Calculated properties

At the rVV10 level, C2H6Cl5SeTa (Cmc21) shows a m$_{h}$* (harmonic average over directions) of 3.472 m0.

At the DFT (r2SCAN) level, brookite TiO2 (Pbca) (+3.6% shear strain between [001] and [100]) shows a m$_{h}$* (harmonic average over directions) of 1.523 m0, a strain energy E$_{s}$ of 4.799 meV/atom and a τ$_{shear}$ of 3.959 GPa. When unstrained TiO2 (anatase, I41/amd) is measured, the hole mass is 0.8 m_e.

At the DFT (LDA) level, C4H4O2 (P21) (at 1 GPa) (remark: doubtful) shows a m$_{h}$* (harmonic average over directions) of 2.658 m0.

At the DFT-PBEsol level, F4 O5 Pb3 Ti2 (I4/mmm, tetragonal) (P = 16 GPa) shows a m$_{h}$* (harmonic average over directions) of 0.754 m0.

According to DFT (LDA), SeO3 (Cmcm) (at 1 GPa) (remark: doubtful: it relaxed to a cell whose proportions differ from the given one's by over 8%) has a m$_{h}$* (harmonic average over directions) of 1.833 m0.

At the rev-vdW-DF2 level, bismuthinite (bismuth(III) sulfide) (-3% [001] uniaxial strain) shows a m$_{h}$* (harmonic average over directions) of 0.772 m0, a strain energy E$_{s}$ of 4.137 meV/atom and a uniaxial stress σ (positive in tension) of -1.740 GPa.

At the rVV10+U+SOC level, Ir1 O10 Si4 (P4/ncc, tetragonal) shows a m$_{h}$* (harmonic average over directions) of 3.166 m0, a largest on-site spin moment of 1.605 μB and a maximum absolute local orbital moment of 0.101 μB.

At the MS-B86bl level, CsCl-type strontium selenide (Pm-3m, cubic) shows a m$_{h}$* (harmonic average over directions) of 0.381 m0.

According to SOGGA, Cd1 S6 Zn5 (R3, rhombohedral) (+1.5% [11-20] uniaxial strain) has a m$_{h}$* (harmonic average over directions) of 0.420 m0.

At the GLLB-SC level, Na2InBiI6 (R3) (+1% biaxial strain in the (0001) plane, other dimensions held) shows a m$_{h}$* (harmonic average over directions) of 0.522 m0.

At the HLE17 level, aluminum nitride (applied [11-20]–[1-100] shear of +1.12%) shows a m$_{h}$* (harmonic average over directions) of 0.751 m0.

At the AM05 level, Mg4 S3 Te3 Zn2 (P3m1, trigonal) shows a m$_{h}$* (harmonic average over directions) of 0.443 m0.